Simulation summary

NaInSnTeSe6 (space group C2) | an optimally tuned hybrid (PBE-based) | optimally tuned αSR: 22.2 % | spatial spread of the Wannier orbital on which the hybrid functional is tuned: 5.19 Å²
Cs3Ta2As4O12Cl (space group P-1) | r2SCAN | magnetization M: 0.00 μB/atom
KBa4Hf5N10 (space group P4/n) | r2SCAN | modulus of rigidity: 40 GPa | Young's modulus: 106 GPa
V2Re (space group I4/mmm) | r2SCAN | bulk modulus K: 263 GPa
L12 HfPt3 (space group Pm-3m) | r2SCAN | bulk modulus K: 252 GPa
Si3N4 (space group C2/m) | r2SCAN | ΔEf: -1.18 eV per atom [measured: Si3N4 (phase not stated): formation enthalpy -787.8 kJ/mol (298.15 K)]
TiNb4S4 (space group P-1) | r2SCAN | modulus of rigidity: 74 GPa | Young's modulus: 187 GPa
Pb5Zr2Ti3O15 (space group Pmm2), Tl_Pb | the study of a defect (r2SCAN, along one configuration coordinate) | Huang-Rhys factor of the defect: 22.8
VRu2Os3 (space group P-62m) | r2SCAN | mean formation energy of a set of vacancies: 2.79 eV
AgFe2F7 (space group P-1) | HSE06 | theoretical direct gap Eg^dir: 2.27 eV
Ba4Be3SiO6N2 (space group Pmna) | r2SCAN+rVV10 | modulus of rigidity: 39 GPa | Young's modulus: 105 GPa
NbAg2 (space group Cmme) | r2SCAN | magnetization M: 0.00 μB/atom
Sr3Sc2Si3O12 (space group Ia-3d), H_i | r2SCAN (remark: may include the filling of a band) | H–host binding energy for a single guest atom: -2.25 eV
Ni27Os2O30 (space group P-1) | r2SCAN+U | ΔEf: -1.13 eV per atom
Ca3(BO3)As (space group P63/mmc) | HSE06 | theoretical direct gap Eg^dir: 3.06 eV
NiPt6Zn2 (space group I4/mmm) | r2SCAN | bulk modulus K: 230 GPa
HfIn (space group Cmcm) | PBEsol | bulk modulus K: 107 GPa
LiMgRuAl (space group F-43m) | r2SCAN | crystallographic density Dx: 4.58 g/cm3 | cohesive energy of the solid: 3.57 eV per atom | DOS at EF: 0.377 per eV per atom
Ca6VO8 (space group Fm-3m) | r2SCAN+U (remark: the magnetic order is undecided) | magnetization M: 0.07 μB/atom
In2GeS4 (space group Imma), (101) surface | r2SCAN+rVV10 | γ_surf: 0.44 J/m^2
CuTaW3Se2S6 (space group P63mc) | HSE06 | theoretical bandgap: 0.98 eV
Al24SnGe4TcO48 (space group P2) | r2SCAN | bulk modulus K: 188 GPa
Cs2MgBeAs2 (space group Ibam), (010) surface | r2SCAN+rVV10 | semilocal IP: 1.31 eV | electron affinity at the semilocal level: 0.11 eV
ScTiSb (space group P4/nmm), ion: Ti, by: vacancy, directions: 1 | r2SCAN+rVV10 (on a learned potential's structures, which DFT didn't relax again where its forces were small, with any size correction from that potential's own relaxations) | migration energy for vacancy-mediated Ti diffusion along the most favorable pathway: 0.97 eV